crystal & case & method & remark & ¹⁷O NMR quadrupolar coupling parameter C_Q [MHz] \\
\hline
amorphous InGaZnO4 & O atom (bonded to 2 In and 1 Ga; 2.96 Å from the defect) at an O vacancy (charge 0; the missing O was bonded to 2 Ga and 1 Zn; nearest metals Ga at 1.4 Å, Ga at 1.5 Å, Zn at 2.8 Å, In at 2.9 Å and In at 3.4 Å) & HSE06 on r2SCAN geometries & such values missed their lab check; a learned potential made the glass; includes a lasting rearrangement of the glass & 5.64 \\